Computed values

Au1 Cl2 I1 Na1 Rb3 [Pm, No. 6], [100]–[010] shear strain: +0.75% by HSE06 -> shortest Rb–X distance (X in the first shell) 3.236 angstrom, maximum distance from Rb to its first-shell neighbors 3.687 angstrom
F6 Rb1 Tc1 [Fm-3m, No. 225] by r2SCAN (remark: doubtful) -> shortest Rb–X distance (X in the first shell) 2.803 angstrom, maximum distance from Rb to its first-shell neighbors 2.803 angstrom
ordered Rb0.5K0.5SbS2 [C2, No. 5] by HSE06 -> shortest Rb–X distance (X in the first shell) 3.340 angstrom, maximum distance from Rb to its first-shell neighbors 3.353 angstrom